Calculated properties

Co5Ru3Si8 [R3], point defect Pt_{Co} (next to 7 Si), 1 in 10 / DFT (LDA) (remark: doubtful: the average over energy may be far from the value at the Fermi level itself, and can even change the other way) / DOS within ~0.4 eV of E_F: 0.583 states/eV per atom
(10-10)-oriented CmCl3 surface [P63/m], 12.7 Å film / HSE12 / CBM depth below vacuum: 3.0 eV
Pd3YBa2Sb4 [C222], point defect Li_{Pd} (4-fold site), 1 in 9 / DFT-HSE06 / DOS within ~0.4 eV of E_F: 0.233 states/eV per atom
Ga4NP2As [Cm], point defect Te_{P} (site 2 of 4), 1 in 12 / DFT-PBEsol / substitution energy: 1.4 eV
Rh9La3P2 [P-3m1], point defect As_{P}, 1 in 4 / DFT-r2SCAN / substitution energy: 1.2 eV
ZrTiN [C2/m], (010) surface, 9.5 Å film / DFT-HSE06 / calculated electronic band gap: 0.0 eV
Cu4Ni2Sc [I4/mmm] / PET-OMat-S (machine-learned potential) / C44: 40.72 GPa / Poisson's ratio (Hill): 0.347 / v_L (polycrystal): 5.114 km/s / polycrystalline shear wave velocity: 2.474 km/s / Debye characteristic temperature from elastic data: 353.1 K
V3W5 [P4/mmm], (110) surface, 6.5 Å film / DFT-HSE06 (remark: doubtful: it includes the strain energy of another functional's geometry) / surface energy γ: 3.6 J m-2